Calculated properties

C40 tantalum disilicide, (0001) face, 6.5 Å slab / GGA-PBE / work function Φ: 4.35 eV; vs lab value: TaSi2 (P6222): work function = 4.71 eV (298 K)
WC-type niobium nitride, (112̄0) face, 5.9 Å slab / LDA / work function Φ: 4.29 eV; vs lab value: NbN (phase not stated): work function = 3.92 eV
Ga₃As₂Sb (No. 44), (010) face, 6.2 Å slab / GGA-PBEsol / work function Φ: 4.64 eV
Bi4Sb2Te9, Pb substituting for Sb in a sheet, 1 in 4 / GGA-PBEsol / work function Φ: 5.20 eV
Ru₂GeSi, (100)-oriented slab, thickness ~10 Å, Sn replacing the outermost Ge atoms / GGA-PBE / work function Φ: 4.35 eV
RuAl (P213), (001) surface, 4.8 Å film / LDA / work function Φ: 4.55 eV
ZrTiSi2 (Pmn21), (100) surface, 5.6 Å film / LDA / work function Φ: 4.13 eV
thallium bismuth telluride, (112̄0)-oriented slab, thickness: approx. 11 Å / PW91 (remark: doubtful) / work function Φ: 4.27 eV
NbSiAs (No. 129), (100) face, 5.3 Å slab / PBE+SOC / work function Φ: 4.51 eV
orthorhombic TiNiSi, (100) face, 12.3 Å slab / GGA-PBEsol / work function Φ: 4.55 eV
HfTiMo₂Si₄ (No. 12), (100) face, 18.8 Å slab / optB88-vdW / work function Φ: 4.30 eV
LiCdO₂ (No. 166), (112̄0) face, 8.0 Å slab / GGA-PBEsol / work function Φ: 5.54 eV
Co₂PtPd (No. 47), (110) face, 4.4 Å slab / GGA-PBE / work function Φ: 5.11 eV
AuCu3-type YIn₃ (No. 221), (111) face, 10.5 Å slab / r²SCAN+rVV10 / work function Φ: 4.10 eV
Mo₄S₃Te₅, arsenic replacing tellurium (AsTe) (site 2 of 5) in a sheet, 10% As doping / GGA-PBEsol (remark: doubtful) / work function Φ: 5.01 eV
VWSi₄ (No. 12), (110) face, 8.8 Å slab / LDA / work function Φ: 5.13 eV